DFT results

Sr₂CoPt₃Si₄ (P4̄m2, No. 115); WC; net magnetic moment μ: 0.09 Bohr magnetons per atom
La5Sn3 (P63/mcm); GGA-PBEsol; density ρ: 6.648 g cm⁻³; mean nearest-neighbour (NN) spacing: 3.267 Å; a-axis length: 9.433 Å; unit cell dimension c: 6.812 Å; mean Sn-site bond distance (CN = 9): 3.410 Å
VCoCd₂ (P4/mmm, No. 123); MACE-MPA-0 (machine-learned potential); bulk modulus: 107 GPa
NbWB₂ (P1, No. 1), P1 ordered phase, 60% dissimilar pairs; MS0; density of states within about 0.4 eV of the Fermi energy: 0.338 states/eV per atom